Formula; Space group; System; Method; Remark; Result
oxygen in-diffusion at Ru(10-11); -; most weakly bound atom of a 4.5 atoms/nm² O adlayer (3 per cell), the rest remaining adsorbed, from its most stable subsurface site within 2.15 Å of the surface to its most stable site at a depth of 2.15–4.3 Å; BEEF-vdW + harmonic transition-state theory on rescaled rev-vdW-DF2 geometries and vibrations; not checked against measurements; "decimal logarithm of the rate constant k in reciprocal seconds at 200 °C -13.7; decimal logarithm of the rate constant k in reciprocal seconds at 300 °C -9.0; decimal logarithm of the rate constant k in reciprocal seconds at 400 °C -5.8"
cubic C; #227; substitutional Sn next to the H interstitial, charge +1, nearly C3v symmetry, local vibrational mode: the 2nd highest of 2, a bend or wag of H across its bond to C, 2-fold degenerate; HSE06 at r2SCAN's lattice; -; ν_harm 1536 cm-1
O vacancy with added H and F near the interface of amorphous HfO2 on amorphous SiO2; -; distance from interface 1 into the amorphous HfO2: 1.2 Å; HSE; "one site in one model; not checked against measurements"; "passivation energy relative to free H and F atoms (positive for binding), charge state +1 unchanged 7.34 eV; passivation energy relative to free H and F atoms (positive for binding), charge state 0 unchanged 9.05 eV; H+F co-passivation binding energy relative to one free atom of each (positive if bound), E_F = E_VBM + E_g of amorphous HfO2 9.05 eV"
aqueous cleavage of the Si-H bond of Si-H on the dimer of a nine-atom cage cut from Si(100) and capped with H (a cluster model of silicon) by OH⁻ with N(CH3)4⁺; -; associative route in 1 M pre-associated etchant with 3 extra explicit solvent waters; ωB97M-V/SMD//B3LYP-D4; "this method missed its lab check; the change with temperature is unreliable"; "ΔG‡(80 °C, largest rise from reactants or any earlier minimum) 76.5 kJ mol⁻¹; base-10 logarithm of the per-bond Eyring rate in s⁻¹ at 80 °C and a pre-associated etchant concentration of 1 mol L⁻¹ 1.6"
gallium zinc oxide (amorphous, 1 Ga per 1 Zn); -; Ga atom (bonded to 4 O at 1.82 to 1.88 Å) (the 3rd highest in coupling of 3 such), sample 5, generated by quenching, no defect introduced; HSE06 on r2SCAN geometries; "such values missed their lab check; a learned potential made the glass"; nuclear quadrupole coupling constant C_Q of ⁷¹Ga -9.6 MHz
amorphous In2O3; -; "H atom (neighbours In at 1.88 Å (which has 4 O); nearest O at 2.59 and 2.74 Å) at interstitial H (charge -1; as H on metal; nearest metals In at 1.9 Å, In at 2.7 Å, In at 2.9 Å, In at 3.1 Å and In at 3.2 Å)"; HSE06 on r2SCAN geometries; "such values missed their lab check, which had only other elements; a learned potential made the glass; usually not the lowest form at this charge"; "²H C_Q 0.036 MHz; EFG tensor asymmetry 0.21"
diffusion of the pair of substitutional Si and a vacancy on Ni sites along the Σ5 (310)[001] symmetric tilt grain boundary in CsCl-type NiAl; -; -; RPBE; "not checked against measurements; a path might leave an antisite behind; the defect's lowest form includes an antisite, and might come apart; a lower path may exist"; "minimum migration barrier over directions, relative to the bulk value -1.31 eV; migration barrier in the easiest direction minus the bulk's, plus the segregation energy -2.74 eV"
indium zinc oxide (amorphous, 5 In per 1 Zn); -; metal atom (of those within 4 Å) whose 1s level changes most at interstitial H (charge +1); LAK ΔSCF on r2SCAN geometries; "not checked against measurements; a learned potential made the glass; without the cell's charged background, about 0.2 eV higher per unit of positive charge; some sites include a lasting rearrangement of the glass"; "average Zn 2p chemical shift at 7 zinc sites from the mean zinc binding energy in the defect-free film 0.19 eV; lowest Zn 2p binding energy shift among 7 Zn sites with respect to the Zn average in the defect-free film -0.37 eV; XPS binding-energy shift of Zn 2p from the zinc average in the defect-free film (highest value among 7 sites where the probed atom is Zn) 0.58 eV"
rhombohedral Sb2Te3; #166; tetradymite structure, uniaxial tension along [2-1-10], other stresses relaxed; r2SCAN+rVV10; past the first instability in r2SCAN+rVV10; "true tensile stress at 20% strain 6.68 GPa; true tensile stress at 22.5% strain 7.41 GPa; true tensile stress at 24.2% strain 7.58 GPa; true tensile stress at 25% strain 7.54 GPa; true tensile stress at 25.6% strain 7.49 GPa; true tensile stress at 26.2% strain 7.28 GPa"
the second intermediate in the aqueous cleavage of the Si-O bond of Si(OH)2-O in the ring Si(OH)2O(SiH2O)3 (a cluster model of SiO2) by H2PO4⁻; -; "3 further explicit waters, etchant at 1 mol/L, associative path; at this point: adduct"; B3LYP-D4/C-PCM; -; Si–O distance to the leaving group 2.005 Å
Os; P63/mmc; Ca migration by the vacancy mechanism, on Os's site, paired with a vacancy of Os; r²SCAN; -; "Bader atomic charge of calcium in the transition-state configuration 1.17 e; local magnetic moment on Ca in the transition state 0 Bohr magnetons; transition-state relaxation volume 6.2 Å3; minimum Ca-Os distance at the transition state 2.68 Å"
CuAu-type In0.5Ga0.5As; -; Sn atom occupying an In lattice site next to the H interstitial, In and Ga in alternate (001) planes (the real alloy is mostly random), charge 0, Cs symmetry, atom: the defect's H, with 1 Sn as neighbours; r²SCAN; -; "highest single-atom vibrational wavenumber with all other atoms frozen 1432 cm-1; Einstein wavenumber along the intermediate principal axis (all other atoms fixed) 745 cm-1; ν̃_E (softest axis, all other atoms fixed) 653 cm-1"